First-principles data

HSE06 run on In3As2Sb (space group P-3m1), -2.4% uniaxial strain along [0001] finished: electronic density of states near the Fermi level (within about 0.2 eV) = 0.361 states/eV per atom